First-principles data

PBEsol, on the structure from r2SCAN+U predicts that HgMnV2O6 (I4/mmm) has an ε_∞ (PBEsol) of 3.72.
PBEsol, on the structure from r2SCAN+rVV10 predicts that Li2Hg3S4 (P-1) has an ε_∞ (PBEsol) of 6.88.
PBEsol, on the structure from r2SCAN predicts that Ca2BN2(N3) (R-3m) has an ε_∞ (PBEsol) of 3.44.
PBEsol, on the structure from r2SCAN+U gives LiFeI4 (P-42c) an ε_∞ (PBEsol) of 5.03.